Calculated properties

crystal	symmetry	system	functional	remark	result
Rb2S3	Cmc21, orthorhombic	light: sun, lifetime: 1, gap: HSE06, bands: semilocal, shift: 0.31	AMSET (on r2SCAN's bands)	with an input set by hand	electron mobility (μ_e) of the cell's absorber 10.8 cm2/V·s; μ_h in the photovoltaic cell 0.6 cm2/V·s
cryolite-type K3YF6	P21/c, monoclinic	-	r2SCAN+rVV10	-	atomic volume 18.1 Å³ per atom
MAB phase Mn2AlB2(010) surface	-	-	DFT (r2SCAN)	-	γ_surf 1.92 J m⁻²
Ni2Co(PO4)2	P21, monoclinic	-	r2SCAN+U	-	calculated electronic band gap 3.65 eV